Simulation summary

LiHoP$_2$S$_6$ (P-31c, trigonal) | r²SCAN+rVV10 | modulus of rigidity: 15 GPa | Young modulus: 38 GPa
YCr$_2$NbS$_6$ (R-3, rhombohedral) | r²SCAN+rVV10 | total magnetic moment per atom: 0.80 Bohr magnetons per atom